- CH₃CH₂I* decomposition to CH₃CHI* + H* over Ir(111) in the presence of coadsorbed ethylcyclopentadienyl (EtCp) at 1.9 nm⁻², 1.61 nm² cell: optB88-vdW//rev-vdW-DF2 (remark: the same calculation in rev-vdW-DF2 missed its lab check on clean surfaces' barriers; a reactant or product has no intact minimum; the clean surface's cell may differ in width) change in transition-state energy from the clean surface, with both energies relative to the gas 0.41 eV
- reaction CH₃CH(CH₃)OH* → CH₃CH(CH₃)O* + H* on Ru(0001) precovered with 1.3 hfac per nm², 1.59 nm² cell, hfac: hexafluoroacetylacetonate: rev-vdW-DF2 (remark: this method missed its lab check on clean surfaces' barriers; the barrier may be too high, as the path starts above the reactants' lowest state; the clean surface's cell may differ in width) change in transition-state energy from the clean surface, with both energies relative to the gas -0.14 eV
- the reaction (CH3)2NNH2* → CH3N(CH2)NH2* + H* on Rh(111) precovered with 1.9 (MeCp) per nm², 1.57 nm² cell: optB88-vdW//rev-vdW-DF2 (remark: the same calculation in rev-vdW-DF2 missed its lab check on clean surfaces' barriers; the clean surface's cell may differ in width) change in transition-state energy from the clean surface, with both energies relative to the gas 0.37 eV